HSE12s gives scandium niobate (100) (C2/m) (12.3 Å film) an EA of 4.00 eV.
In experiments on YNbO4 (C2/c), the optical gap is 4.1 eV (absorbance spectrum). HSE06 predicts that yttrium niobate (P2/c) has a theoretical width of the largest electronic gap close to EF of 5.055 eV and a theoretical HOMO-LUMO gap of 5.055 eV.